Task: estimate the DFT (PBEsol) result for YNbO4 (P2/c).
Answer: bulk modulus K 161 GPa

Q: What does PET-OMat-S+D3(BJ) (machine-learned potential) give for InAl<sub>6</sub>P<sub>4</sub>Sb<sub>3</sub> (Cm, monoclinic)?
A: The bulk modulus K is 66 GPa.

Q: What does SevenNet-l3i5 (machine-learned potential) give for KGaO<sub>2</sub> (P6<sub>3</sub>/mmc, hexagonal)?
A: The bulk modulus K is 103 GPa.

Q: What does BEEF-vdW give for LiSc<sub>2</sub>BiO<sub>6</sub> (R3, rhombohedral)?
A: The bulk modulus K is 106 GPa.

Task: estimate the HSE06 hybrid DFT result for ordered Mo<sub>1.5</sub>W<sub>0.5</sub>O<sub>3</sub> (R3, rhombohedral).
Answer: bulk modulus K 315 GPa

Task: estimate the HSE06 hybrid DFT result for ordered Mg<sub>0.5</sub>Zn<sub>1.5</sub>Ag (P6/mmm, hexagonal).
Answer: bulk modulus K 74 GPa

Q: What does PET-OMat-S (machine-learned potential) give for MgZr<sub>6</sub>Al (P4/mmm, tetragonal)?
A: The bulk modulus K is 85 GPa.

Q: What does PET-OMat-S (machine-learned potential) give for Ta<sub>3</sub>Mo<sub>2</sub> (R-3m, rhombohedral)?
A: The bulk modulus K is 218 GPa.